First-principles data

Crystal	Space group	Method	Result
K2Rh2NpSe6	C2/m	r2SCAN+rVV10	per-atom electron population of the occupied K(3p) states 6.0; DOS-weighted average of E − E_VBM over occupied K 3p states -14.31 eV; per-atom electron population of the occupied Rh(4d) states 7.9; DOS-weighted average of E − E_VBM over occupied Rh 4d states -2.39 eV; per-atom electron population of the occupied Np(6d) states 2.4; per-atom electron population of the occupied Np(5f) states 4.0
Na4Lu(CO3)3F	Cc, no. 9	DFT-r2SCAN	per-atom electron population of the occupied O(2p) states 4.8; DOS-weighted average of E − E_VBM over occupied O 2p states -3.24 eV; per-atom electron population of the occupied F(2p) states 5.7; DOS-weighted average of E − E_VBM over occupied F 2p states -3.54 eV
Rb2CuInCl6	Fm-3m, no. 225	r2SCAN+rVV10	per-atom electron population of the occupied Rb(4p) states 6.0; DOS-weighted average of E − E_VBM over occupied Rb 4p states -10.70 eV; per-atom electron population of the occupied Cu(3d) states 9.8; DOS-weighted average of E − E_VBM over occupied Cu 3d states -0.85 eV; per-atom electron population of the occupied In(5s) states 0.9; DOS-weighted average of E − E_VBM over occupied In 5s states -7.81 eV
NaMnGe2O6	C2/c	r2SCAN+U	per-atom electron population of the occupied O(2p) states 5.1; DOS-weighted average of E − E_VBM over occupied O 2p states -3.50 eV
Cu2SnTe3	Cc, no. 9	r2SCAN+rVV10	per-atom electron population of the occupied Cu(3d) states 9.8; occupied Cu 3d band centre relative to EF -2.69 eV; per-atom electron population of the occupied Sn(5s) states 1.5; occupied Sn 5s band centre relative to EF -8.43 eV; per-atom electron population of the occupied Sn(5p) states 2.2; per-atom electron population of the occupied Te(5s) states 1.8
Ta3Mn4Ga	P4/mmm	DFT-r2SCAN	per-atom electron population of the occupied Ta(5d) states 4.0; occupied Ta 5d band centre relative to EF -2.81 eV; per-atom electron population of the occupied Mn(3d) states 5.8; occupied Mn 3d band centre relative to EF -2.41 eV; per-atom electron population of the occupied Ga(4s) states 1.2; occupied Ga 4s band centre relative to EF -7.29 eV
Sc2Ir5GeSi2	P4/mbm	DFT-r2SCAN	per-atom electron population of the occupied Ge(4p) states 2.9; occupied Ge 4p band centre relative to EF -4.62 eV; per-atom electron population of the occupied Si(3p) states 2.8; occupied Si 3p band centre relative to EF -5.49 eV
K2CdPuS4	P2/m, no. 10	r2SCAN+rVV10	per-atom electron population of the occupied K(3p) states 6.0; DOS-weighted average of E − E_VBM over occupied K 3p states -13.27 eV; per-atom electron population of the occupied Cd(4d) states 10; DOS-weighted average of E − E_VBM over occupied Cd 4d states -7.65 eV; per-atom electron population of the occupied Pu(6d) states 2.4; per-atom electron population of the occupied Pu(5f) states 5.0